Calculated properties

| crystal | symmetry | case | functional | remark | result |
|---|---|---|---|---|---|
| Cd2Hg2MgTe5 | Imm2, #44 | (010) surface, film thickness 6.9 Å | optB88-vdW | - | CBM depth below vacuum 3.94 eV |
| Co2Ga3Ti3 | P-62m, #189 | - | DFT (PBEsol) | - | electronic density of states near the Fermi level (within about 0.2 eV) 0.514 states/eV per atom; arithmetic mean of the Voigt and Reuss shear moduli 80.00 GPa; polycrystalline Young's modulus (Hill) 204.3 GPa; elastic stiffness constant C11 260.3 GPa; elastic stiffness constant C12 107.9 GPa; elastic stiffness constant C13 106.6 GPa |
| CaIr2Si2Sr | P4mm, #99 | nickel-for-iridium substitution (Ni_{Ir}), substituted fraction x = 1/8 | r²SCAN-L | - | electronic density of states near the Fermi level (within about 0.4 eV) 0.488 states/eV per atom |
| Hf3Ta3NbC7 | P1 | B substituting for C (site 4 of 7), 1 in 14 | DFT (PBEsol) | - | electronic density of states near the Fermi level (within about 0.4 eV) 0.267 states/eV per atom |
| Al4Pd5Ta | P4/mmm, #123 | (110) surface, film thickness 8.4 Å | optPBE-vdW | - | electronic density of states near the Fermi level (within about 0.2 eV) 0.504 states/eV per atom |
| MgTaIr2 | P4/mmm | - | DFT (PBEsol) | - | theoretical band gap 0.00 eV |
| Co5Si | P4/mmm, #123 | (101) surface, film thickness 9.9 Å | DFT (PBEsol) | - | ⟨dNN⟩ 2.321 Å; geometric slab thickness excluding atomic radii 8.939 Å; minimum interatomic distance 2.270 Å |
| CuGe2Sc2 | C2/m, #12 | tungsten-for-scandium substitution (W_{Sc}) (15-fold site), substituted fraction x = 1/12 | hybrid DFT (HSE06) | - | electronic density of states near the Fermi level (within about 0.4 eV) 0.344 states/eV per atom |
| MnHgTe2 | R-3m | (11-20) surface, 5.7 Å film | DFT (PBEsol) | - | ⟨dNN⟩ 2.770 Å; geometric slab thickness excluding atomic radii 4.777 Å; minimum interatomic distance 2.563 Å |
| K2O6OsRu | R-3m, #166 | - | DFT (PBEsol) | doubtful | spin polarization near the Fermi level 1.76 % |
| Cs3H5Pd | P4/mbm, #127 | neutral vacant hydrogen site (Va_{H}) (6-fold site), 36-atom supercell, referenced to the pure elements | mBEEF | doubtful: it includes the strain energy of another functional's geometry | defect formation energy 1.14 eV |
| CsS2Sc | R3m, #160 | (11-20) surface, film thickness 13.4 Å | PET-OMat-S (machine-learned potential) | - | surface energy σ 0.28 J m⁻² |